{"compound": "monoclinic Al3PtSc6", "space_group": "P21/m, monoclinic", "method": "DFT-r2SCAN", "net spin moment with SOC [μB per formula unit]": 1.33}
{"compound": "hexagonal In3La5Br", "space_group": "P63/mcm, hexagonal", "method": "DFT-r2SCAN", "theoretical E_g [eV]": 0.0}
{"compound": "orthorhombic PtPd2P", "space_group": "Pnma, orthorhombic", "method": "DFT-r2SCAN", "EFG tensor eigenvalue V_zz for P [×10²¹ V/m²]": 1.69, "P quadrupolar asymmetry parameter η_Q": 0.87}
{"compound": "hexagonal InPdTh", "space_group": "P-62m, hexagonal", "method": "DFT-r2SCAN", "shear modulus [GPa]": 40.2, "Young's modulus E [GPa]": 107, "negative ratio of transverse to axial strain": 0.33, "D_calc [g/cm3]": 10.8, "modulus of hydrostatic compression [GPa]": 106, "A_U": 0.45}
{"compound": "monoclinic C6H10Br2Cl2CuN8", "space_group": "P21/c, monoclinic", "method": "r2SCAN+rVV10", "⟨q_Bader⟩(Cu) [e]": 0.99, "⟨q_Bader⟩(C) [e]": 0.52, "⟨q_Bader⟩(N) [e]": -0.45, "⟨q_Bader⟩(H) [e]": 0.13, "⟨q_Bader⟩(Br) [e]": -0.58, "⟨q_Bader⟩(Cl) [e]": -0.28}
{"compound": "tetragonal Zn5Pt2Rh", "space_group": "I4/mmm, tetragonal", "method": "DFT-r2SCAN", "imaginary dielectric function ε_2 (interband only) at 0.5 eV": 40, "imaginary dielectric function ε_2 (interband only) at 0.75 eV": 37, "imaginary dielectric function ε_2 (interband only) at 1 eV": 30, "imaginary dielectric function ε_2 (interband only) at 1.25 eV": 32, "imaginary dielectric function ε_2 (interband only) at 1.5 eV": 28, "imaginary dielectric function ε_2 (interband only) at 2 eV": 14}
{"compound": "tetragonal CuIrSr2N", "space_group": "P4/mmm, tetragonal", "method": "DFT-r2SCAN", "imaginary dielectric function ε_2 (interband only) at 0.5 eV": 5.8, "imaginary dielectric function ε_2 (interband only) at 0.75 eV": 2.6, "imaginary dielectric function ε_2 (interband only) at 1 eV": 6.1, "imaginary dielectric function ε_2 (interband only) at 1.25 eV": 16, "imaginary dielectric function ε_2 (interband only) at 1.5 eV": 18, "imaginary dielectric function ε_2 (interband only) at 2 eV": 12}
{"compound": "orthorhombic Ga2InBa", "space_group": "Pnma, orthorhombic", "method": "DFT-r2SCAN", "free-carrier plasma energy without interband screening [eV]": 3.03, "smallest eigenvalue of the unscreened plasma frequency tensor [eV]": 2.32, "lowest-energy plasmon [eV]": 10.97, "total solar absorptance of an opaque surface [%]": 44, "visible light transmittance of a 10 nm film [%]": 20, "hyperbolic bandwidth [eV]": 0.00}